GW (G0W0@PBEsol) run on Li2CdGeO4 [C2/m, monoclinic] finished: calculated smallest direct gap = 3.951 eV
DFT (PBEsol) run on 6H-SiC [P63mc], -2.4% biaxial strain in the (11-20) plane finished: εzz (z normal to the (11-20) plane) = 1.009 %
DFT (PBE) run on MgZn3O4 [Amm2, orthorhombic], uniaxial ε_[001] = +2.25%, ε⊥ = 0 finished: average nearest-neighbor distance = 1.985 Å, d_min(O–first shell) = 1.980 Å, longest O–X distance (X = first-shell neighbor) = 2.063 Å
HSE03 run on scheelite-type samarium(III) arsenate, ε_[100] = -3.6%, uniaxial finished: net magnetization = 0.8 Bohr magnetons per atom
PET-OMat-S (machine-learned potential) run on TiMoAl6 [C2/m, monoclinic] (remark: without LO-TO splitting) finished: highest phonon wavenumber at q = 0 (without LO–TO splitting) = 365 cm-1
r2SCAN meta-GGA run on Li2BaTa2O7 [I4/mmm, tetragonal] finished: calculated smallest direct gap = 3.038 eV
DFT (PBE) run on alpha-HGaO2 [Pnma, orthorhombic] finished: Voigt–Reuss–Hill shear modulus = 72.11 GPa, E_VRH = 181.0 GPa, Poisson's ratio νH in the Hill approximation = 0.255, longitudinal wave speed cL in a polycrystal = 6.631 km/s, vt (polycrystal) = 3.801 km/s
r2SCAN meta-GGA run on AgReS4 [Fd-3m, cubic] finished: calculated energy gap = 1.4 eV
MACE-MPA-0 (machine-learned potential) run on Si5C3Ge2 [R3m] finished: elastic stiffness constant C44 = 36.31 GPa
PET-MAD-S 1.6 (machine-learned potential) run on Ru7Pt3 [Amm2, orthorhombic] finished: V/N = 14 Å³ per atom
PBE+D3(BJ) run on t-selenium, -0.8% (0001) biaxial strain finished: εzz (z normal to the (0001) plane) = 0.441 %
DFT-LDA run on ReRu9 [P-6m2, hexagonal], +1% (0001) biaxial strain finished: calculated energy gap = 0.0 eV